DFT results

compound	system	theory	remark	I<sub>IR</sub> per cell (E ⊥ surface) [km/mol]
Si(111) with each topmost Si atom capped by a single H	band of the N-C stretch of CH2 bonded to C and N (mixed with the N-C stretch of CH3 bonded to N; skeletal bend at Hf bonded to three N and Si; 3 modes per cell) at the reacting site after the step Si-H* + Hf(NEtMe)4 → Si-Hf(NEtMe)3* + HNEtMe, 1.2 nm² cell	GGA-PBEsol	not checked against measurements; the product may have lower forms	3.6
α-cristobalite SiO<sub>2</sub>(101) surface with 4.9 NH<sub>2</sub>/nm²	band of the umbrella of CH3 bonded to N (3 modes per cell) at the reacting site after the step N-H* + Hf(NEtMe)4 → N-Hf(NEtMe)3* + HNEtMe, 1.6 nm² cell	GGA-PBEsol	not checked against measurements; one of several forms of this termination; the product may have lower forms	1.9
Ge(110) covered with hydrogen except at the reacting site	band of the scissor of PH2 bonded to Ge (one mode per cell) at the reacting site after the step PH3(g) → PH2* + H* (at two bonded surface atoms (bare Ge and bare Ge)), 1.4 nm² cell	rev-vdW-DF2	not checked against measurements; the product may have lower forms	0.0
hydroxyl-terminated monoclinic HfO<sub>2</sub>(-111) with 2.3 terminal and 2.3 bridged OH per nm²	band of the skeletal bend at C bonded to C and two O (mixed with the skeletal bend at C bonded to C and three F; the lower in wavenumber of 2 such; one mode per cell) at the reacting site after the step OH* + CF3COOH → O2CCF3* + H2O, 1.3 nm² cell	rev-vdW-DF2	not checked against measurements; the product may have lower forms	1.2
β-Si<sub>3</sub>N<sub>4</sub>(0001) covered with NH<sub>2</sub> (6.0 nm⁻²) and NH (6.0 nm⁻²)	band of the antisymmetric C-H stretch of CH3 bonded to N (the higher in wavenumber of 2 such; 3 modes per cell) at the reacting site after the step N-H* + Hf(NMe2)4 → N-Hf(NMe2)3* + HNMe2, 1.5 nm² cell	rev-vdW-DF2	not checked against measurements; the product may have lower forms	3.0
AlN(0001) with three OH and one H<sub>2</sub>O per four surface Al atoms (one adsorbate on each)	band of the O-H stretch of hydrogen-bonded OH2 bonded to Al (the 4th highest in wavenumber of 6 such; one mode per cell), 1.0 nm² cell	rev-vdW-DF2	not checked against measurements; the slab has an unscreened polarization field	2.8